UGe3 [Pm-3m] by GGA-PBEsol → second-order elastic constant C44 94.39 GPa, ν_VRH 0.246, longitudinal wave velocity of the polycrystalline aggregate 4.644 km s⁻¹, transverse sound velocity vt of the polycrystalline aggregate 2.695 km s⁻¹, elastic Debye temperature θD 341.4 K
NdOI [P4/nmm] by rVV10 (remark: doubtful) → harmonic mean of the directional hole effective masses 6.288 m₀
Ba3Tb2O5Cl2 [I4/mmm], +2.4% biaxial strain in the (110) plane, other dimensions held by HSE06 → highest spin moment of any atom 5.861 μB
γ-TiAl [P4/mmm] by GGA-PBEsol → atomic volume 15.8 Å^3/atom
Sr4Ca2SnGeS8 [C2/m] by GGA-PBEsol → theoretical E_gap 1.54 eV
PuSe2 [P4/nmm] by GGA-PBEsol → formation enthalpy -1.43 eV per atom
Lu2C [P-3m1], in the unit cell of Sc2C by r²SCAN → density of states N(E) averaged over approximately EF ± 0.2 eV 0.604 states/eV per atom, Fermi velocity averaged over the Fermi surface 2.362 10⁵ m/s, second-order elastic constant C11 217.2 GPa, second-order elastic constant C12 89.47 GPa, second-order elastic constant C13 37.36 GPa, second-order elastic constant C33 227.6 GPa
Rb2CaBr4 [I4/mmm] by LAK → harmonic mean of the directional hole effective masses 2.029 m₀